ωB97X-D3(BJ) predicts that gaseous tfac⁺ (singlet, rearranged, cation of: the neutral radical of the trifluoroacetylacetonato ligand) has a zero-point energy of 2.396 eV.
HSE06 (partly with r2SCAN force constants) + T-matrix and Boltzmann transport predicts that beryllium-site germanium in bromellite (beryllia) (neutral charge state, defect density 1×10²⁰ cm⁻³) (remark: the same calculation in r2SCAN missed its lab check) has a mean phonon-defect scattering rate (3 THz) of 680 ns⁻¹, a mean phonon-defect scattering rate (4 THz) of 250 ns⁻¹, a mean phonon-defect scattering rate (6 THz) of 71 ns⁻¹, a mean phonon-defect scattering rate (8 THz) of 150 ns⁻¹, a mean phonon-defect scattering rate (12 THz) of 140 ns⁻¹ and a mean phonon-defect scattering rate (16 THz) of 170 ns⁻¹.
PBE0-D3(BJ) gives the gas-phase reaction RuOF → RuO + F (remark: not checked against measurements; a ground state's spin is unsure; spin-orbit coupling is treated only roughly) a reaction enthalpy at 298 K of 431.8 kJ/mol and a reaction entropy at 298 K and 1 bar of 116 J/(mol K).
RPBE//rev-vdW-DF2 predicts that the fragmentation of surface-bound SiF$_{2}$CH$_{3}$ into surface-bound CH$_{3}$ and SiF$_{2}$ on the silicon-terminated (10$\bar{1}$1) face of MoSi$_{2}$ in its hexagonal form has an activation barrier from the adsorbed reactant of 0.79 eV.
RPBE gives the Σ19 (532)[-111] symmetric tilt grain boundary in bcc Mo (remark: the same calculation in r2SCAN missed its lab check) a grain boundary energy of 1.597 J/m².
PBE0-D3(BJ)//ωB97X-D3(BJ) gives the gas-phase dissociation SiMe2Cl2 → SiMeCl2 + CH3 (remark: not checked against measurements) a bond dissociation energy at 0 K of 3.84 eV.
CCSD(T)//PBE0-D3(BJ) predicts that the gas-phase reaction ScCp3 → ScCp2 + Cp (remark: not checked against measurements) has a reaction enthalpy at 298 K of 317.0 kJ/mol.
ωB97M-V/SMD//B3LYP-D4 predicts that the aqueous cleavage of the Si-O bond of Si(CH2NH2)(OH)2-OSiH3 (a cluster model of a low-k film or a silane's monolayer) by HF with H3O⁺ (3 further explicit waters, etchant at 1 mol/L, its parts already together, associative path) (remark: this method missed its lab check) has a Gibbs energy of the reactant complex relative to the separated reactants (25 °C) of -66.6 kJ/mol, a Gibbs energy of the first transition state relative to the separated reactants (Si-F forms, 25 °C) of -44.3 kJ/mol, a Gibbs energy of the first intermediate relative to the separated reactants (adduct, 25 °C) of -62.2 kJ/mol, a Gibbs energy of the second intermediate relative to the separated reactants (adduct, 25 °C) of -58.7 kJ/mol, a Gibbs energy of the third transition state relative to the separated reactants (Si-O breaks, 25 °C) of -58.6 kJ/mol and a Gibbs energy of the product complex relative to the separated reactants (25 °C) of -80.5 kJ/mol.
r2SCAN+rVV10//rev-vdW-DF2 gives NO/W(110) (surface cell area 1.14 nm²) (remark: a forced packing, past saturation) a mean adsorption energy per adsorbate (negative if bound) (18.4 per nm²) of -1.89 eV.
rev-vdW-DF2 predicts that atomic H adsorbed on Ni/Si-terminated NiSi(111) precovered with 13.0 Si per nm² (1.16 nm² cell) (remark: this method missed its lab check on clean surfaces) has a formation energy (against H2(g)) of -0.44 eV and a change in adsorption energy from the clean surface (positive if weaker) of 0.16 eV.
harmonic transition-state theory on rev-vdW-DF2 gives the reaction Ti(N(CH3)2)2* → Ti(CH3NCH2)(N(CH3)2)* + H* on Si/Ti-terminated C54-TiSi2(131) (axes a < b < c) (remark: this method missed its lab check on barriers) a log10 of the forward rate constant in s⁻¹ (200 °C) of 8.2, a log10 of the forward rate constant in s⁻¹ (300 °C) of 8.8, a log10 of the forward rate constant in s⁻¹ (400 °C) of 9.3 and a log10 of the backward rate constant in s⁻¹ (300 °C, per site at unit coverages) of 9.2.
r2SCAN-D4//ωB97X-D3(BJ) predicts that the gas-phase dissociation CH2=NH → CH2 + NH (parent molecule: methanimine) (remark: not checked against measurements) has a bond dissociation energy at 0 K of 6.31 eV.
DFT (r2SCAN) predicts that an O atom (bonded to 2 Hf at 2.03 to 2.08 Å and 1 W at 2.04 Å; 2.1 Å into the orthorhombic Hf0.5Zr0.5O2 from the electrode's outer plane that the polarization points towards) in a stack of W(001)/o-Hf$_{0.5}$Zr$_{0.5}$O$_{2}$/W(001) capacitor (remark: one small model of the interface) has a Bader charge of O (ground state) of -1.33 e and a gain of electrons on the atom with a core hole (in the bands within about 1 eV of the Fermi level) of 0.00.
B2GP-PLYP-D3(BJ)//ωB97X-D3(BJ) gives the gas-phase dissociation Pt(MeCp)Me2 → PtMe2 + MeCp (remark: not checked against measurements) a bond dissociation energy at 0 K of 2.41 eV.
r2SCAN-D4//ωB97X-D3(BJ) predicts that gaseous (CH2SiCl2)2 (name: 1,1,3,3-tetrachloro-1,3-disilacyclobutane) (remark: not checked against measurements) has an anion vertical detachment energy of 2.82 eV.
CCSD(T)//ωB97X-D3(BJ) predicts that gaseous NI2 (name: nitrogen diiodide) (remark: not checked against measurements; a ground state's spin is unsure) has an adiabatic ionization energy of 8.95 eV.
r2SCAN with spin–orbit coupling + Boltzmann transport with a constant mean free path predicts that B2 CaCd in #221 (r2SCAN-relaxed structure) (remark: not checked against measurements) has a transverse orbital magnetoresistance Δρ/ρ (averaged over three axes, with field times mean free path at 100 T nm) of 1.5 %, a transverse orbital magnetoresistance Δρ/ρ (averaged over three axes, with field times mean free path at 1000 T nm) of 29 %, a longitudinal orbital magnetoresistance Δρ/ρ (averaged over three axes, with field times mean free path at 100 T nm) of 0.20 % and a longitudinal orbital magnetoresistance Δρ/ρ (averaged over three axes, with field times mean free path at 1000 T nm) of 4.5 %.
DFT (r2SCAN) predicts that an In atom (bonded to 6 O; 3.66 Å from the defect) at interstitial H (charge -1; as H on metal; nearest metals Zn at 1.6 Å, Ga at 1.9 Å, Zn at 2.3 Å, Ga at 2.8 Å and Ga at 3.0 Å) in amorphous In-Ga-Zn-O (In:Ga:Zn = 2:3:1) (remark: not checked against measurements; a learned potential made the glass; usually not the lowest form at this charge; without the cell's charged background, about 0.2 eV higher per unit of positive charge; with the core hole its sign may differ) has an initial-state In 1s binding-energy shift (relative to its element's mean in the defect-free film) of -0.10 eV and an initial-state In 1s binding-energy shift (relative to the same atom without the defect) of -0.19 eV.
ωB97X-D3(BJ) predicts that gaseous B(NCO)3 (name: tris(isocyanato)borane) has a Hirshfeld charge on the B atom of 0.35 e and a Hirshfeld charge on each isocyanato ligand of -0.12 e.
hybrid DFT (HSE06) predicts that oxygen-site carbon in rutile stannic oxide (charge -1, spin 1/2, about C2v symmetry, nucleus: O with 3 Sn at 1.99 to 2.12 Å, 2.72 Å from the atom with the most spin) has an isotropic ¹⁷O hyperfine coupling a of 7.30 MHz, an axial ¹⁷O hyperfine coupling b (A∥ = a + 2b) of -1.38 MHz, a quadrupole coupling eQVzz/h of ¹⁷O of 5.83 MHz, a field-gradient asymmetry η of 0.19, a net spin on the atom (in its Voronoi cell) of 0.002 electrons and a net s spin on the atom (in its PAW sphere) of -0.001 electrons.
PBEsol ΔSCF on r2SCAN geometries predicts that the complex formed by an interstitial hydrogen atom and oxygen-site fluorine in low quartz (silicon dioxide) (charge 0, atom: F with 1 Si at 1.59 Å, part of the defect) (remark: such values missed their lab check, which had only other elements) has a core-level F 1s binding-energy shift (relative to F on O's site at charge +1) of -3.79 eV.
ωB97M-V without VV10//ωB97X-D3(BJ) predicts that gaseous Ir(NMe2)3 (name: tris(dimethylamido)iridium) has a dipole moment of 0.00 D.
ωB97X-D3(BJ) gives the gas-phase ligand exchange MoH2Cp2 + AlI3 → MoHCp2I + AlHI2 a Mo-H distance (reacting bond in the first reactant) of 1.67 Å, a Mo-H Mayer bond order (reacting bond in the first reactant) of 0.84, a Hirshfeld charge on the Mo in the first reactant of 0.35 e, a Al-I distance (reacting bond in the second reactant) of 2.43 Å, a Al-I Mayer bond order (reacting bond in the second reactant) of 1.29 and a Hirshfeld charge on the Al in the second reactant of 0.35 e.
r2SCAN+rVV10 predicts that CoCp(CO)2 adsorbed on β-Si3N4(0001) with 6.0 NH2 and 6.0 NH per nm² (coverage 0.67 × 10¹⁴ cm⁻², molecular state) has a shortest nonbonded distance from adsorbate Co to surface H of 3.14 Å, a largest change in Co-C bond length on adsorption of 0.024 Å and a largest change in C-C bond length on adsorption of 0.015 Å.